Calculated properties

Calculations on a surface Ti atom (bonded to 5 O, and to F of the adsorbate; 2.4 Å below the adsorbate-free surface's top heavy atom) beside reacted F2 (split into 2 × F (on Ti)) on chlorinated rutile TiO2(110), with 2.6 terminal Cl and 2.6 bridging Cl per nm² (areal coverage of 0.87 per square nanometer) with PBEsol ΔSCF on r²SCAN+rVV10 geometries (remark: its lab check passed, but had no case like this; the substrate's Ti line converged slowly; other products may be lower; less sure for a transition metal in a compound) yield a core-level Ti 2p3/2 binding-energy shift (relative to the substrate's own line) of -0.04 eV.
With RPBE ΔSCF on r²SCAN+rVV10 geometries, we obtain for a Ti atom (in Cl2Ti; bonded to 2 Cl, and to 3 Ta of the surface) of the adsorbed product of the step TiCl3* → TiCl2* + Cl* (earlier: TiCl4 dissociates at its bond to Cl) on Ta(110) (clean surface) (areal coverage of 0.81 per square nanometer) (remark: not checked against measurements; may be in another magnetic state; the product may have lower forms; less sure for a transition metal in a compound) a core-level Ti 2p3/2 binding-energy shift (relative to Ti bonded to 4 Cl in gaseous TiCl4, after adding the adsorbate-free surface's work function) of -6.58 eV.
Calculations on a Ti atom (in C12H21O5Ti; bonded to 2 O and 3 C, and to O of the surface) of the adsorbed product of the step O-Ti(C5Me5)(OMe)2* + O3 → O-Ti(OMe)2(C5Me5O3)* (earlier: Ti(C5Me5)(OMe)3 binds at O-H and loses OMe as MeOH) on (101) face of alpha-cristobalite SiO2 carrying 4.9 hydroxyls per square nanometre as single silanols (areal coverage of 0.61 per square nanometer) with PBEsol ΔSCF on r²SCAN+rVV10 geometries (remark: not checked against measurements; the product may have lower forms; less sure for a transition metal in a compound) yield a core-level Ti 2p3/2 binding-energy shift (relative to Ti bonded to 3 O and 5 C in gaseous Ti(C5Me5)(OMe)3) of 0.85 eV.
Calculations on a surface Ti atom (bonded to 8 Si, and to Si and Br of the adsorbate; level with the adsorbate-free surface's top heavy atom; one of 2 alike) beside reacted SiBr4 (split into Br2Si (on Si and Ti) and 2 × Br (on Ti)) on bare (001) surface of C54-TiSi2 (areal coverage of 0.64 per square nanometer) with PBEsol ΔSCF on r²SCAN+rVV10 geometries (remark: its lab check passed, but had no case like this; the thin slab distorts; the surface is metastable, as it has a lower form; other products may be lower) yield a core-level Ti 2p3/2 binding-energy shift (relative to the substrate's own line) of 0.41 eV.